Task: estimate the PBEsol result for hexagonal Li3P [P63/mmc].
Answer: shear modulus (Hill average) 34.74 GPa, Young's modulus (Hill average) 81.25 GPa, elastic constant C11 100.9 GPa, elastic constant C12 22.68 GPa and elastic constant C13 4.16 GPa

Task: estimate the HSE06@PBE result for α-AlAsO4.
Answer: calculated band gap 6.2 eV

Task: estimate the LDA result for A15 Mo3Ga.
Answer: density of states within about 0.2 eV of the Fermi level 0.435 states/eV per atom

Task: estimate the PBEsol result for MnFeTe2 [P-3m1] ((0001) plane strained biaxially by +1%, remaining dimensions unchanged).
Answer: density of states within about 0.2 eV of the Fermi level 0.531 states/eV per atom, spin polarisation near the Fermi level 20.13 %, largest spin moment on one atom 3.481 μB, energy relative to the unstrained cell 2.091 meV/atom and mean in-plane stress, positive in tension 1.954 GPa

Q: What does r²SCAN give for In2AlN3 [I-4m2]?
A: The density is 6.037 g/cm³, the mean distance to the nearest neighbour is 2.039 Å, the lattice constant a is 3.371 Å, the lattice constant c is 14.46 Å and the mean distance from the N site to its 4 nearest neighbours is 2.077 Å.

Q: What does rSCAN give for NbRu2Mn [Fm-3m]?
A: The volume is 15 Å³ per atom.

Task: estimate the PET-OMat-S (machine-learned potential) result for monoclinic InGaO3 [C2/m] (under biaxial strain of +4.5% in the (010) plane).
Answer: energy relative to the unstrained cell 37.52 meV/atom and mean in-plane stress, positive in tension 9.818 GPa

Task: estimate the PBE result for InAl2SbAs2 [Imm2].
Answer: calculated band gap 0.3 eV

Task: estimate the Stillinger-Weber (force field) result for Cd5Zn2SSe6 [R3m] (under biaxial strain of +4.5% in the (10-10) plane).
Answer: energy relative to the unstrained cell 34.62 meV/atom and mean in-plane stress, positive in tension 4.633 GPa

Task: estimate the r²SCAN result for InBBi2 [R3m].
Answer: volume 27 Å³ per atom

Task: estimate the optB88-vdW result for NbWS2Se2 [P-6m2] (remark: doubtful: it includes the strain energy of another functional's geometry).
Answer: formation energy -0.9 eV per atom

Q: What does PBEsol give for cubic CsSnBr3 [Pm-3m]?
A: The volume is 38 Å³ per atom.

Task: estimate the SevenNet-l3i5 (machine-learned potential) result for ordered Mg0.25Zn0.75O [Amm2].
Answer: formation energy -1.7 eV per atom

Q: What does HSE06@PBE give for ordered MoS1.75Se0.25 [Cm]?
A: The calculated smallest direct gap is 1.946 eV.

Task: estimate the SevenNet-0 (machine-learned potential) result for MnGa2Se4 [I-42m] (under biaxial strain of -1.6% in the (001) plane).
Answer: energy relative to the unstrained cell 2.442 meV/atom and mean in-plane stress, positive in tension -0.964 GPa

Task: estimate the r²SCAN result for C2Si [P3m1].
Answer: lowest optical phonon at the zone centre (negative if imaginary) 237.7 cm⁻¹